Computed values

- unsupported 6-cation-layer ZrO$_2$ (001) slab cleaved from the monoclinic P21/c phase, p(2×1), clean surfaces, 1 substitutional Nb at Zr sites with 1 N at O sites per 54 Å² cell, dopants in the surface cation layer: r2SCAN+rVV10 (remark: not checked against measurements) shortest distance from Nb to N 1.98 Å, mean change in the bond vectors far from the dopants 0.00 Å